Simulation summary

| crystal | space group | system | functional | remark | result |
|---|---|---|---|---|---|
| Ti₃VMo₂Ru₂N₄ | C2, monoclinic | - | DFT-PBEsol | doubtful: it relaxed to a cell whose proportions differ from the given one's by over 8% | longitudinal speed of sound in a polycrystal 7.020 km/s; transverse speed of sound in a polycrystal 3.820 km/s; elastic Debye temperature 563.7 K |
| intermetallic Sr₂Ag | Pnnm, orthorhombic | under 1 GPa pressure | PET-OMat-S (machine-learned potential) | without LO-TO splitting | highest zone-center phonon frequency 136 cm⁻¹ |